alpha-quartz silica [P3_221], copper–nitrogen defect pair (Cu(i)–N(O)), charge -1, spin 1/2, about C1 symmetry, nucleus: O with 2 Si at 1.59 to 1.65 Å, 3.7 Å from the atom with the most spin; r²SCAN on HSE06 geometries (remark: this charge is never the stable one); e²qQ/h for ¹⁷O: -5.25 MHz; net spin within the atom's Voronoi cell: 0.009 electrons
monoclinic hafnium oxide, cobalt substituting for hafnium (Co(Hf)), charge +1, spin 1, about C1 symmetry, nucleus: O with 1 Co at 1.97 Å and 2 Hf at 2.36 to 2.37 Å, 1.97 Å from the atom with the most spin; r²SCAN on HSE06 geometries (remark: a lower, rearranged state exists; the ground state is unsure); e²qQ/h for ¹⁷O: -10.8 MHz; net spin within the atom's Voronoi cell: 0.777 electrons